| Crystal | Symmetry | Case | Method | Isomer shift against CaSnO3 or SnO2 (Sn) [mm/s] | Quadrupole splitting (Sn) [mm/s] | Field gradient Vzz (Sn) [×10²¹ V/m²] | Field gradient's asymmetry (Sn) |
|---|---|---|---|---|---|---|---|
| SnMgPr | I4/mmm | 119Sn Mössbauer spectrum | r2SCAN meta-GGA | 1.91 | -0.57 | 6.88 | 0.00 |